{"compound": "CaMgAgEu", "space_group": "F-43m", "method": "DFT-PBEsol", "remark": "not the ground state", "bulk modulus [GPa]": 32}
{"compound": "AuGaTe2", "space_group": "I-42d", "method": "optB88-vdW", "energy of formation [eV per atom]": -0.16}
{"compound": "NiCo2Si2 (nickel cobalt silicide)", "space_group": "P3m1, trigonal", "method": "DFT-r2SCAN", "volume [Å³ per atom]": 11.6}
{"compound": "BaCdGa3 intermetallic", "space_group": "I-4m2, tetragonal", "method": "DFT-PBEsol", "remark": "without LO-TO splitting", "top optical phonon [cm⁻¹]": 191}
{"compound": "Cu2ZnBr4", "space_group": "P-42m", "system": "at 1.5 GPa", "method": "GFN1-xTB (tight binding)", "volume [Å³ per atom]": 25.5}
{"compound": "AlP", "space_group": "P42/mnm", "system": "+1% biaxial strain in the (100) plane", "method": "DFT-HSE06", "computed band gap [eV]": 2.44, "measured": "unstrained AlP (zincblende, F-43m): band gap 2.41 eV (300 K, indirect)"}
{"compound": "CaAl2Sb2 (calcium aluminum antimonide)", "space_group": "R-3m, rhombohedral", "system": "at the lattice parameters of CaAl2As2", "method": "rSCAN", "remark": "doubtful: the gap is so narrow that the bands may be crossed or inverted", "computed band gap [eV]": 0.06}
{"compound": "TiNi2As2", "space_group": "P-3m1", "method": "DFT-PBEsol", "resistivity times mean free path, ρλ (along c) [10⁻¹⁶ Ω m²]": 7.511}